DFT results

r2SCAN+rVV10 run on a single Ni adatom on bare α-Al2O3(0001) (remark: functionals disagree on its spin) finished: distance to the nearest O atom (at its lowest site) = 2.00 Å, height above the clean surface's outermost atom (at its lowest site) = 1.43 Å, Bader charge (at its lowest site) = 0.06 e, magnitude of its Hirshfeld spin moment (at its lowest site) = 1.73 μB